DFT results

Rb2RhBr2F4 (I4/mmm) | r²SCAN | local magnetic moment on Rh 0.62 Bohr magnetons | local magnetic moment on F 0.06 Bohr magnetons
Sr<sub>4</sub>Fe<sub>3</sub>IrO<sub>12</sub> (No. 83) | r2SCAN+U | local magnetic moment on Ir 1.10 Bohr magnetons
Ba<sub>2</sub>BiIrO<sub>6</sub> (No. 225) | r²SCAN | local magnetic moment on Ir 0.87 Bohr magnetons | local magnetic moment on O 0.12 Bohr magnetons
CsAuPuS3 (Cmcm) | r2SCAN+rVV10 | local magnetic moment on Au -0.07 Bohr magnetons | local magnetic moment on Pu 4.14 Bohr magnetons
NaTl<sub>2</sub>NpBr<sub>6</sub> (No. 14) | r2SCAN+U | local magnetic moment on Np 3.77 Bohr magnetons
GdMgCu (No. 189) | r²SCAN | local magnetic moment on Gd 7.28 Bohr magnetons | local magnetic moment on Mg 0.03 Bohr magnetons
ScTiAl (No. 194) | r²SCAN | local magnetic moment on Sc 0.37 Bohr magnetons | local magnetic moment on Ti 0.95 Bohr magnetons | local magnetic moment on Al -0.06 Bohr magnetons
Ti3NiIr2Zn2Al (Amm2) | r²SCAN | local magnetic moment on Ni 0.17 Bohr magnetons
hexagonal MnPtGa (No. 194) | r²SCAN | local magnetic moment on Mn 4.04 Bohr magnetons | local magnetic moment on Pt 0.13 Bohr magnetons | local magnetic moment on Ga -0.06 Bohr magnetons
Ti<sub>2</sub>IrAl (No. 216) | r²SCAN | local magnetic moment on Ir -0.11 Bohr magnetons
Tl3CePu2S6 (C2/m) | r2SCAN+rVV10 | local magnetic moment on Ce 1.01 Bohr magnetons | local magnetic moment on Pu 4.72 Bohr magnetons
KCe(SO<sub>4</sub>)<sub>2</sub>·H<sub>2</sub>O (No. 14) | r2SCAN+U | local magnetic moment on Ce 0.95 Bohr magnetons
Ti<sub>8</sub>MnCu<sub>3</sub> (No. 123) | r²SCAN | local magnetic moment on Mn 3.50 Bohr magnetons
K<sub>3</sub>Cu<sub>2</sub>PuCl<sub>9</sub> (No. 12) | r2SCAN+U+rVV10 | local magnetic moment on Cu -0.20 Bohr magnetons | local magnetic moment on Pu 4.34 Bohr magnetons
GeV<sub>2</sub>I<sub>6</sub> (No. 12) | r2SCAN+U+rVV10 | local magnetic moment on V 2.71 Bohr magnetons
TiMn<sub>2</sub>Rh<sub>3</sub> (No. 65) | r²SCAN | local magnetic moment on Ti -0.14 Bohr magnetons
TlIn2PuCl6 (P21/c) | r2SCAN+U | local magnetic moment on Pu 4.72 Bohr magnetons
MnAg2Zn4 (Cmmm) | r²SCAN | local magnetic moment on Mn 3.85 Bohr magnetons
CeMnPuO<sub>6</sub> (No. 102) | r2SCAN+U | local magnetic moment on Ce 0.08 Bohr magnetons | local magnetic moment on Mn 3.39 Bohr magnetons | local magnetic moment on Pu 2.77 Bohr magnetons
Ti<sub>4</sub>Mn<sub>3</sub>Co (No. 47) | r²SCAN | local magnetic moment on Co 1.29 Bohr magnetons
MnPu2N2Te2 (C2/m) | r²SCAN | local magnetic moment on Mn 3.51 Bohr magnetons | local magnetic moment on Pu 3.93 Bohr magnetons | local magnetic moment on N -0.20 Bohr magnetons | local magnetic moment on Te -0.11 Bohr magnetons
Cs<sub>2</sub>Ce<sub>2</sub>CrSe<sub>6</sub> (No. 12) | r2SCAN+rVV10 | local magnetic moment on Ce 0.61 Bohr magnetons | local magnetic moment on Cr 2.97 Bohr magnetons
Rb3TaF7 (Cm) | r²SCAN | local magnetic moment on Ta 0.41 Bohr magnetons
MnTaSe<sub>4</sub> (No. 12) | r2SCAN+rVV10 | local magnetic moment on Mn 3.72 Bohr magnetons | local magnetic moment on Ta 0.19 Bohr magnetons
ordered Ba<sub>0.5</sub>Sr<sub>0.5</sub>CaIn (No. 164) | r²SCAN | local magnetic moment on Ba 0.13 Bohr magnetons | local magnetic moment on Sr 0.09 Bohr magnetons | local magnetic moment on Ca 0.07 Bohr magnetons | local magnetic moment on In 0.16 Bohr magnetons
Sr4GeSb (C2/c) | r²SCAN | local magnetic moment on Sb 0.03 Bohr magnetons
Na<sub>6</sub>Co(SO<sub>4</sub>)<sub>4</sub>·4H<sub>2</sub>O (No. 2) | r2SCAN+U | local magnetic moment on Co 2.62 Bohr magnetons
K<sub>2</sub>CeU<sub>2</sub>S<sub>6</sub> (No. 12) | r2SCAN+rVV10 | local magnetic moment on Ce 1.02 Bohr magnetons | local magnetic moment on U 2.25 Bohr magnetons
K2FePuO6 (Fm-3m) | r2SCAN+U | local magnetic moment on Fe 3.92 Bohr magnetons | local magnetic moment on Pu 1.47 Bohr magnetons
YZrNi<sub>10</sub> (No. 47) | r²SCAN | local magnetic moment on Y -0.06 Bohr magnetons | local magnetic moment on Zr -0.10 Bohr magnetons
KNa<sub>2</sub>ZnF<sub>6</sub> (No. 14) | r²SCAN | local magnetic moment on Zn 0.31 Bohr magnetons
TlCrGe2Cl8 (P-3) | r2SCAN+U+rVV10 | local magnetic moment on Cr 2.71 Bohr magnetons